gaseous FeI2(CO), name: carbonyldiiodoiron by B2GP-PLYP-D3(BJ)//ωB97X-D3(BJ) (remark: not checked against measurements; spin-contaminated) -> AEA 3.03 eV
two CsCl-type NiAl(110) electrodes joined by 6.9 Si atoms per nm², lower layer first, close-packed rows parallel by PBEsol + Landauer transport (remark: the same calculation in r2SCAN missed its lab check on sharp joins of pure metals; an idealized interface; a lower structure may exist) -> RA 0.594 fΩ m², ⟨R⟩, average electron reflection probability 38.0 %, Landauer conductance per unit area 0.6397 ×10¹⁵ S/m²
Si(OEt)4 adsorbed on amorphous HfO2 with 6.7 OH per nm², coverage 0.84 per nm², intact by HSE06-D3//r²SCAN+rVV10 (remark: not checked against measurements; one small patch, and a learned potential made the glass; a bond of the surface opens) -> adsorption energy (negative if bound) -1.87 eV
HfZrO₄ (space group P2₁), F_O defect, ordered alloy, 2a site coordinated by 2 Zr, 1 Hf and 1 O at an average distance of 2.21 Å by DD-RSH-CAM -> shortest F–Zr bond length, q = +1 2.15 Å, F displacement from the ideal lattice site, charge state +1 0.05 Å, shortest F–Zr bond length, q = 0 2.20 Å, F displacement from the ideal lattice site, charge state 0 0.02 Å, shortest F–Zr bond length, q = -1 2.16 Å, F displacement from the ideal lattice site, charge state -1 0.55 Å
SiC (space group P63mc), recoiling Si atom, 4H polytype, on one of the polytype's inequivalent sites, bonded to 4 C, 192-atom cell at 0 K, kicked along [-0.2 -0.8 1 0.35], 54° from pointing at a bonded neighbour, on a line that passes 0.7 Å from the Si atom 4.3 Å ahead by r²SCAN molecular dynamics (remark: not checked against measurements; from the kinematics of one head-on collision with a free atom) -> lowest H ion impact energy that can deliver the threshold recoil for any residual damage 482 eV, lowest He ion impact energy that can deliver the threshold recoil for any residual damage 148 eV, lowest B ion impact energy that can deliver the threshold recoil for any residual damage 80.4 eV, lowest F ion impact energy that can deliver the threshold recoil for any residual damage 67.0 eV, lowest Ar ion impact energy that can deliver the threshold recoil for any residual damage 66.5 eV, lowest As ion impact energy that can deliver the threshold recoil for any residual damage 81.3 eV
the gas-phase protolysis SiHCl3 + HI → SiCl3I + H2 by ωB97X-D3(BJ) -> R_Si–H (reacting bond in reactant 1) 1.47 Å, Mayer bond index for the Si-H bond that reacts in the first reactant 0.94, Hirshfeld stockholder charge of the first reactant's silicon atom 0.35 e, r(H-I) for the reacting bond of reactant 2 1.61 Å, MBO of the reacting H–I bond in reactant 2 0.99
self-supporting (112)-cut sheet of tetragonal anatase (I41/amd) TiO₂ made up of 6 layers of cations, H₂O uptake: 2 per 29 Å² per face by r²SCAN+rVV10 (remark: not checked against measurements; these methods wrongly put other TiO2 phases below rutile) -> E_rel (refs. bulk P42/mnm rutile and free H₂O, 0 K) -95.3 meV per cation, excess energy of the underlying bulk polymorph over bulk rutile (P42/mnm) -4.3 meV per cation
α-Al₂O₃ (space group R3̄c), Hᵢ-Hᵢ associate, C1 geometry, q = +2 by HSE06 at r²SCAN's lattice -> smallest bond length r(H–O) at the defect centre 0.984 Å, H···O distance from the other of the defect's two H atoms to the nearest acceptor it faces 1.696 Å, 2nd-shortest H-O bond distance at the defect site 0.987 Å, H···O separation between one of the defect's two hydrogen atoms and the nearest acceptor it points towards 1.699 Å
RuAl (space group Pm3̄m), substrate-free layer, 0.78 nm thick, parallel to the (111) plane, ordered array of 6.5 fluorine adatoms per nm² on the upper face of 9 atomic layers ending in aluminum on both sides by DFT-r2SCAN -> F height above the topmost atom of the film 1.26 Å, shortest F–Al adsorbate–substrate distance 1.71 Å
exit-channel complex of the gas-phase MoOCl₃ + Al(CH₃)₃ → MoO(CH₃)Cl₂ + Al(CH₃)₂Cl ligand exchange, multiplicity: doublet by ωB97X-D3(BJ) -> Al–Cl distance (bond formed in the reaction) 2.28 Å, Mayer bond order of the Al–Cl bond formed in the reaction 0.61
wurtzite GaN (space group P6₃mc), As_N defect by r²SCAN with HSE06 band edges -> lowest stable charge state q 0.00 e
first transition state in the aqueous oxidation of the Si-Si bond of Si(SiH3)2(OH)-SiH3 (a cluster model of silicon) by HO2⁻, 1 further explicit water, etchant at 1 mol/L, multistep oxidation; at this point: Si-O forms by ωB97M-V/SMD//B3LYP-D4 -> WBI of the Si–Si bond to the leaving group 0.94, charge of the central Si in Knizia's intrinsic atomic orbital scheme 0.59 e, IAO atomic charge on the departing Si atom 0.35 e, forming-bond Si–O Wiberg index 0.12
Cu(CH3N(CH3)CH2CH(CH2)O) adsorbed on Al-terminated θ-CuAl2(001) by rev-vdW-DF2 -> minimum Cu-Cu bond length between adsorbate and surface 2.35 Å, shortest interfacial Cu–Al bond, adsorbate Cu to surface Al 2.54 Å, shortest interfacial C–Al bond, adsorbate C to surface Al 2.05 Å, shortest interfacial O–Al bond, adsorbate O to surface Al 1.87 Å, maximum C-C bond length within the adsorbate 1.53 Å, d_C–O of the adsorbed species 1.48 Å
amorphous 2:1:1 indium-gallium-zinc oxide, Zn atom (bonded to 5 O; 2.34 Å from the defect) at interstitial H (charge +1; as a hydroxyl; nearest metals Zn at 2.3 Å, Zn at 2.3 Å, In at 2.6 Å, Ga at 2.8 Å and In at 3.0 Å) by HSE06 on r²SCAN geometries (remark: such values missed their lab check; a learned potential made the glass) -> ⁶⁷Zn quadrupole coupling C_Q (eQV_zz/h) 8.7 MHz
2H-WS₂:Cl (P63/mmc, [Cl] = 5.7×10²⁰ cm⁻³, 1.56% of S sites), non-SOC calculation, bulk layered phase, ordered array of charge-neutral dopants, undoped lattice constants from r2SCAN+rVV10 by LAK on r²SCAN+rVV10 geometries (remark: not checked against measurements; its carriers are neither clearly free nor bound; the conduction band edge is ill-defined) -> shift on doping of the fourth-lowest level into which the conduction band edge splits (majority spin) 0.105 eV, spectral weight of the fourth-lowest level into which the conduction band edge splits (majority spin) 13 %
gaseous TeH(NEtMe), name: (ethylmethylamido)hydridotellurium by B2GP-PLYP-D3(BJ)//ωB97X-D3(BJ) (remark: not checked against measurements) -> VIE 8.20 eV, adiabatic electron affinity (AEA) with the anion as a loose complex of fragments 0.59 eV, VDE (anion optimizes to a loose complex of fragments) 2.26 eV
elementary step SiCl₃I* + * → SiCl₃* + I* on tetragonal WSi₂(112) with Si termination by harmonic transition-state theory on r²SCAN+rVV10//rev-vdW-DF2 (remark: the same calculation in rev-vdW-DF2 missed its lab check on barriers) -> log₁₀ of the forward rate constant kf (s⁻¹) at 200 °C 7.9, log₁₀ of the forward rate constant kf (s⁻¹) at 300 °C 8.7, log₁₀ of the forward rate constant kf (s⁻¹) at 400 °C 9.3, log10 of the reverse rate coefficient in s⁻¹ per surface site at 300 °C, for unit coverages of the reacting species -7.1, log10 of the reactive uptake coefficient per gas-surface collision at T = 300 °C -3.7
polar dissociation of an isolated GaH₃(PH₃) molecule to GaH₃⁻ and PH₃⁺ by electron impact by B2GP-PLYP-D3(BJ)//ωB97X-D3(BJ) (remark: not checked against measurements) -> 0 K thermochemical limit for the reaction 9.98 eV
the gas-phase reaction Ru(dmp)3 → Ru(dmp)2 + dmp, dmp: 3-dimethylaminopropyl by PBE0-D3(BJ) (remark: not checked against measurements) -> BDE_298 195.7 kJ/mol, reaction entropy at 298 K and 1 bar 227 J/(mol K)
thermal ALD of Ru on Ru(0001) from Ru(C6H6)(tmm), then O2, then H2, doses: 10 Pa for 2 s then 100 Pa for 10 s then 100 Pa for 10 s, with 5 s purges, tmm: trimethylenemethane by a mean-field microkinetic model on optB88-vdW//rev-vdW-DF2 (worse than guessing on published processes) (remark: this model missed its lab check; the model has no sink for the precursor's carbon, so any that stays limits growth; no sign that the precursor is stable) -> upper temperature limit of the ALD window (scanned from 50 to 400 °C) 400 °C
Au (space group Fm3̄m), Cu_Au at the (111) intrinsic stacking fault by r²SCAN (VASP) (remark: this method missed its lab check; no larger than its uncertainty) -> Δγ per 1% of sites (dilute random solution estimate) 0.2 mJ/m²
the reaction SiH2Cl* → SiH2* + Cl* on Ni/Si-terminated NiSi(111) by rev-vdW-DF2 (remark: this method missed its lab check) -> activation barrier relative to the adsorbed reactant 0.37 eV
gas-phase reaction Ti(NMe2)3(OAc) → Ti(NMe2)3 + OAc by a collision-limit estimate on ωB97M(2)//PBE0-D3(BJ) (remark: not checked against measurements) -> upper bound on log10(k∞/s⁻¹) at 200 °C -35.1, upper bound on log10(k∞/s⁻¹) at 300 °C -25.5, upper bound on log10(k∞/s⁻¹) at 400 °C -18.7
low-cristobalite SiO₂ (101) facet terminated by single silanols at 4.9/nm², Hf atom (in C8H21HfN2O2; bonded to O and 2 N, and to 2 O of the surface) of the adsorbed product of the step O-Hf(NEtMe)3* + glycol → O-Hf(NEtMe)2(OCH2CH2OH)* + HNEtMe (earlier: Hf(NEtMe)4 binds at O-H and loses NEtMe as HNEtMe), surface coverage 0.61 nm⁻² by PBEsol ΔSCF on r²SCAN+rVV10 geometries (remark: its lab check passed, but had no case like this; its calibration, in a metal, may not carry over; the product may have lower forms; less sure for a transition metal in a compound) -> Hf 4f7/2 binding energy (referenced to the vacuum level of the adsorbate-free surface, calibrated to one measured line) 21.06 eV
amorphous In-Ga oxide (In:Ga = 1:1), Ga atom (with a share of the trapped electrons; neighbours O at 1.86, 1.88, 1.98 and 2.05 Å; nearest metal In at 2.70 Å; 3.07 Å from the defect) at an O vacancy holding one H (charge -1; as H on metal; the missing O was bonded to 4 In; nearest metals In at 2.1 Å, In at 2.3 Å, In at 2.3 Å, In at 2.6 Å and Ga at 3.1 Å) by LAK ΔSCF on r²SCAN geometries (remark: not checked against measurements; a learned potential made the glass; it may ionize in a larger cell; metals trap two of the electrons, and in HSE06 such forms are almost never as stable as charge +1; without the cell's charged background, about 0.2 eV higher per unit of positive charge) -> Ga 2p core-level binding energy shift relative to the Ga average in the defect-free film -0.53 eV
elementary step SiHOC(CF₃)(CHC(CF₃)(O))* → SiH* + hfac* over Cu(111), hfac: hexafluoroacetylacetonate by harmonic transition-state theory on rev-vdW-DF2 (remark: this method missed its lab check on barriers) -> log₁₀ of the forward rate constant kf (s⁻¹) at 200 °C 8.0, log₁₀ of the forward rate constant kf (s⁻¹) at 300 °C 9.0, log₁₀ of the forward rate constant kf (s⁻¹) at 400 °C 9.7, log10 of the reverse rate coefficient in s⁻¹ per surface site at 300 °C, for unit coverages of the reacting species 11.6
CrB-type ZrAl, r²SCAN geometry, a < c < b setting by PBEsol + Boltzmann transport with a constant mean free path (remark: not checked against measurements) -> orbital contribution to the transverse MR ratio (3-axis avg., B·λ = 100 T·nm) 0.86 %, orbital contribution to the transverse MR ratio (3-axis avg., B·λ = 1000 T·nm) 27 %, longitudinal orbital magnetoresistance Δρ/ρ at Bℓ = 100 T nm, averaged over three axes 0.47 %, longitudinal orbital magnetoresistance Δρ/ρ at Bℓ = 1000 T nm, averaged over three axes 10 %
gaseous RuBr(CO)3, name: bromotricarbonylruthenium by ωB97M-V//ωB97X-D3(BJ) -> Ru 4d weight in the excess-electron MO of the relaxed anion 76 %, Ru 5s weight in the excess-electron MO of the relaxed anion 10 %, C 2p weight in the excess-electron MO of the relaxed anion 7 %, O 2p weight in the excess-electron MO of the relaxed anion 5 %, r_rms (added-electron orbital, anion at its optimized geometry) 1.4 Å
the aqueous cleavage of the In-O bond of In(OH)2(H2O)-OZn(OH)(H2O)2 (a cluster model of an oxide of In, Ga, Zn or Sn, such as IGZO or ITO) by H2O2 (keeping its O-O bond), 3 further explicit waters, etchant at 1 mol/L, a path on which the metal first binds the new group by LC-ωPBE-D3(BJ)/SMD//B3LYP-D4 (remark: this method missed its lab check; the change with temperature is unreliable; the metal has fewer neighbors than in many solids, so may react far more easily than its film; the metal may hold too few waters; ωB97M-V's barriers on metals are below measured ones; forms with a further bridge, which can be much lower, were left out) -> decadic logarithm of the Eyring–Polanyi rate per bond in s⁻¹ at 80 °C with etchant at 1 mol dm⁻³ 5.6
gaseous Cd(OH) by PBE0-D3(BJ) -> dipole moment μ 2.41 D, HOMO level -6.12 eV, theoretical HOMO-LUMO energy gap 2.84 eV, zero-point vibrational correction 30.5 kJ/mol, S° at T = 298 K 261 J/(mol K), harmonic wavenumber of the most intense infrared absorption 485 cm^-1
the reactant complex of the gas-phase oxidative addition IrCl(CO)2 + SiH2Cl2 → Ir(SiH2Cl)Cl2(CO)2, singlet by ωB97M-V//ωB97X-D3(BJ) (remark: not checked against measurements) -> H − H(separated reactants) at 298 K -73.6 kJ/mol
adsorbate-free Si(100) with buckled Si-Si dimers in a p(2×2) arrangement, surface Si atom (bonded to 3 Si, and to F of the adsorbate; 0.3 Å below the adsorbate-free surface's top heavy atom; one of 3 alike) beside reacted ClF3 (split into Cl (on Si) and 3 × F (on Si)), surface coverage 0.85 nm⁻² by r²SCAN+rVV10 (remark: other products may be lower) -> shortest Si-Si bond distance 2.36 Å, length of the longest silicon–silicon bond 2.42 Å, Si–F(ads) bond length 1.61 Å